Computed values

compound & case & theory & remark & result \\
\hline
gas-phase reaction H2O + Si(O)(OSiH3)2 → Si(OH)2(OSiH3)2 & second reactant: a molecular model of a silanone, which is an Si=O; surface modeled: silica & r²SCAN-D4//ωB97X-D3(BJ) & not checked against measurements & reaction enthalpy ΔH$_{r}$ (298 K) -297.2 kJ/mol \\
MoCl$_{4}$ + Si$_{2}$H$_{6}$ → Mo(SiH$_{3}$)$_{2}$Cl$_{4}$ (gas phase, oxidative addition) & - & PW6B95-D3(BJ)//ωB97X-D3(BJ) & the same calculation in ωB97M-V missed its lab check on transition metals' reaction enthalpies & reaction enthalpy ΔH$_{r}$ (298 K) 92.0 kJ/mol \\
the gas-phase silylation TiCpCl3 + SiH4 → Ti(SiH3)CpCl2 + HCl & - & CCSD(T)//ωB97X-D3(BJ) & not checked against measurements & reaction enthalpy ΔH$_{r}$ (298 K) 134.9 kJ/mol \\
gas-phase reaction MoCpEt(CO)3 → MoCpH(CO)3 + C2H4 & - & PBE0-D3(BJ) & not checked against measurements & ΔrH(298 K) 58.3 kJ/mol; reaction entropy change at 298 K, 1 bar 172 J/(mol K) \\
the gas-phase reaction Si2Cl6 + HF → SiFCl3 + SiHCl3 & - & PBE0-D3(BJ) & not checked against measurements & ΔrH(298 K) -120.0 kJ/mol; reaction entropy change at 298 K, 1 bar 26 J/(mol K) \\
the gas-phase reaction Al(MeCp)Cl2 → AlCl2 + MeCp & - & RPBE//PBE0-D3(BJ) & not checked against measurements & heat of reaction, ΔH, at 298 K 258.2 kJ/mol \\
gas-phase reaction ZnI2 + NH3 → ZnI(NH2) + HI & - & PBE0-D3(BJ) & not checked against measurements & ΔrH(298 K) 133.8 kJ/mol; reaction entropy change at 298 K, 1 bar 20 J/(mol K) \\
gas-phase reaction Cu(hfac)2 → Cu(CF3C(O)CHCO)(hfac) + CF3 & hfac: hexafluoroacetylacetonate & PBE0-D3(BJ) & not checked against measurements & heat of reaction, ΔH, at 298 K 304.9 kJ/mol; ΔS at 298 K and 1 bar 221 J/(mol K) \\